DFT results

1. Y2ScZn6Al6 (space group Fmmm), +2.4% strain along [001], no Poisson relaxation: DFT-PBEsol electronic DOS in a window of about ±0.4 eV centered on the Fermi energy 0.296 states/eV per atom, strain energy E_s 5.129 meV/atom, σ_uniaxial (tensile > 0) 3.573 GPa
2. Sn4S6SeTe (space group P3m1): LAK electronic DOS in a window of about ±0.4 eV centered on the Fermi energy 0.135 states/eV per atom
3. Pd8Ga6SnGe (space group R3), -0.5% biaxial strain in the (0001) plane: DFT-r2SCAN electronic DOS in a window of about ±0.4 eV centered on the Fermi energy 0.204 states/eV per atom, strain energy E_s 0.566 meV/atom, mean in-plane stress σ_∥ (positive = tensile) -1.049 GPa
4. Sc2Ni2Ge3 (space group Cmcm), (001) in-plane biaxial strain of -1.5%: DFT-HSE06 electronic DOS in a window of about ±0.4 eV centered on the Fermi energy 0.333 states/eV per atom